Simulation summary

Calculations on Zr2GeSi3N8 (Pm) with MACE-MPA-0 (machine-learned potential) (remark: doubtful: the cell and its end members may not have kept one structure) yield an alloy formation enthalpy from the Pm parent compounds Ge3Si3N8 and Zr3Si3N8 of 11.28 meV atom⁻¹.